First-principles data

Within r2SCAN, substitutional Ru on the Al site at the Σ3 (112)[1-10] symmetric tilt grain boundary of CsCl-type RhAl (substituting on the most compressed Al site, one solute atom per 0.87 nm²) (remark: not checked against measurements; a lower, rearranged form isn't counted) is found to have an energy change on moving the solute from a substitutional site in bulk RhAl to the segregation site of -0.16 eV.